DFT results

[rev-vdW-DF2] ordered Sn0.5Ge0.5O (space group P4/nmm), +4.5% biaxial strain parallel to (001), zero out-of-plane strain: lowest ω_opt(Γ) (< 0 if imaginary) = -163.2 cm-1
[PBE] In3AlNSb3 (space group Pmm2), biaxial ε∥ = +0.5%, (001) plane: density of electronic states g(E) within roughly 0.2 eV on either side of the Fermi level = 0.195 states/eV per atom, strain energy Es = 0.238 meV/atom, average in-plane stress (tensile positive) = 0.312 GPa
[LDA] PdNiSi (space group F-43m): volume per atom = 13.8 Å^3/atom
[PET-OMat-S (machine-learned potential)] ordered Cd0.5Hg0.5S0.5Te0.5 (space group P3m1): bulk modulus B0 = 39 GPa
[HSE06@PBE] CdSnGe2O7 (space group C2), -2.4% biaxial strain in the (001) plane: computed direct band gap = 3.973 eV
[PBE+D3(BJ)] InNbS4 (space group P-6m2), biaxial ε∥ = +2.4%, (0001) plane: density of electronic states g(E) within roughly 0.2 eV on either side of the Fermi level = 1.146 states/eV per atom, strain energy Es = 7.933 meV/atom, average in-plane stress (tensile positive) = 1.671 GPa
[LDA] GaB5N5As (space group P3m1) (remark: doubtful: it includes the strain energy of another functional's geometry): enthalpy of formation = -0.50 eV per atom
[MACE-MPA-0 (machine-learned potential)] ScBiAl2O6 (space group P4/mmm): bulk modulus B0 = 194 GPa
[PBEsol] ordered In0.25Ga0.25Al0.5N (space group Cm): lowest ω_opt(Γ) (< 0 if imaginary) = 114.8 cm-1, average electronic part of the relative permittivity = 5.612, polarization-averaged long-wavelength refractive index = 2.369
[PBEsol] ordered Hf0.5Zr0.5AsP (space group Pm) (remark: doubtful: it includes the strain energy of another functional's geometry): enthalpy of formation = -0.95 eV per atom
[GFN1-xTB (tight binding)] ordered W0.5Mo0.5SSe (space group Pm): lowest ω_opt(Γ) (< 0 if imaginary) = 110.6 cm-1
[MACE-MPA-0 (machine-learned potential)] Ru4Ni4Ge3Si5 (space group Pm): volume per atom = 13.6 Å^3/atom